PET-OMAD-S (machine-learned potential) gives a (101) slab of In1 Pd4 Y5 (P4/mmm) (slab thickness = 6.9 Å) a surface formation energy of 1.33 J/m².

LDA gives Hf1 Ta1 Zr1 (P3m1) a reflectance R at λ = 589 nm of 59.27 %, a n(589 nm) of 2.437, an imaginary part of the refractive index at 589 nm of 3.482, a n(193 nm) of 1.136 and an imaginary part of the refractive index at 193 nm of 2.558.

r2SCAN+D3(BJ) gives a neutral S-on-Sn antisite (site 1 of 2) in Sn2WMoS8 (P3m1) (36-atom cell) an average outward relaxation of the first-neighbor shell around the defect of -0.009 Å and a maximum atomic displacement in the host lattice of 0.410 Å.

PBEsol predicts that Ga2 Ge1 Mg1 N4 (I-42m) has an elastic tensor component C13 of 141.9 GPa, an elastic tensor component C33 of 227.2 GPa, an elastic tensor component C44 of 141.0 GPa, a ν (Hill average) of 0.272, a polycrystalline P-wave velocity of 7.515 km/s and an isotropic aggregate V_S of 4.206 km/s.